DFT results

Task: estimate the HSE06 hybrid DFT result for F on O's site in amorphous In-Ga-Zn oxide (In:Ga:Zn = 5:1:3) (Fermi level at the conduction band minimum, against ½F2 and ½O2) (remark: a learned potential made the glass; not checked against measurements; some sites trap no further electrons).
Answer: standard deviation over sites of the formation energy (charge +1) 0.36 eV

Q: What does HISS give for V_OH defect (one H inside an O vacancy) in a-In-Sn-Zn-O with In:Sn:Zn = 1:1:1 (Fermi level at the conduction band minimum, against ½O2 and ½H2) (remark: a learned potential made the glass; not checked against measurements)?
A: The standard deviation over sites of the formation energy (charge +1) is 0.32 eV.

Q: What does HSE06 (relaxed in HSE06) give for interstitial H in amorphous In2O3 (in cells of 150 atoms) (Fermi level at the conduction band minimum, against ½H2) (remark: a learned potential made the glass; not checked against measurements)?
A: The standard deviation over sites of the formation energy (charge +1) is 0.26 eV and the standard deviation over sites of the formation energy (charge -1, counting only the hydride at -1) is 0.38 eV.

Task: estimate the DD-PBE0 result for oxygen vacancy in amorphous In–Ga–Mg–O (In:Ga:Mg = 1:1:1) (Fermi level at the conduction band minimum, against ½O2) (remark: a learned potential made the glass; not checked against measurements; at some sites another trap is over 1 eV lower).
Answer: standard deviation over sites of the formation energy (charge 0) 0.47 eV